DFT results

## low-density a-InGaZnO₄ (ρ = 5.24 g/cm³), O atom (bonded to 1 In, 1 Ga and 1 Zn; 3.03 Å from the defect) at interstitial H (charge -1; as H on metal; nearest metals Zn at 1.8 Å, In at 1.9 Å, In at 2.8 Å, Ga at 2.8 Å and In at 3.1 Å)
DFT-r2SCAN results
remark: such values missed their lab check; a learned potential made the glass; usually not the lowest form at this charge
¹⁷O quadrupole coupling constant (C_Q): 4.34 MHz
electric-field-gradient (EFG) asymmetry η: 0.33